DFT results

According to r²SCAN, Y2NpO6 (space group P42/mnm) has an energy of formation of -3.6 eV per atom.
According to r2SCAN+rVV10, Pr4CoBr5 (space group C2/m) has an energy of formation of -1.5 eV per atom.
At the r²SCAN level, SrMgPdSn2 (space group P4/nmm) shows an energy of formation of -0.7 eV per atom.
According to r²SCAN, Hf5Zr2Co2Pd (space group P4/mbm) has an energy of formation of -0.3 eV per atom.